Simulation summary

the reaction 3 HfCl4(g) + 9/2 N2H4(g) → Hf3N4(s) + 3/2 N2(g) + 12 HCl(g) + 2 NH3(g)
functional: rev-vdW-DF2
remark: this method missed its lab check, putting depositions too far uphill
electronic reaction energy: 2.03 eV
reaction free energy with each gas at 1 bar (200 °C): -4.01 eV
reaction free energy with each gas at 1 bar (300 °C): -4.95 eV
reaction free energy with each gas at 1 bar (400 °C): -5.92 eV

reaction 5/2 Zr(CH3)2Cp2(g) + Si2Cl6(g) + 10 H2(g) → ZrSi2(s) + 3/2 ZrCl4(g) + 15 C2H4(g)
functional: RPBE//rev-vdW-DF2
remark: this method missed its lab check, putting depositions too far uphill
electronic reaction energy: -1.25 eV
reaction free energy with each gas at 1 bar (200 °C): -3.98 eV
reaction free energy with each gas at 1 bar (300 °C): -4.80 eV
reaction free energy with each gas at 1 bar (400 °C): -5.56 eV